{"compound": "RuCo", "space_group": "P2/m, no. 10", "method": "PBEsol", "mean distance d_avg of the 12 nearest atoms from the Ru site [Å]": 2.555}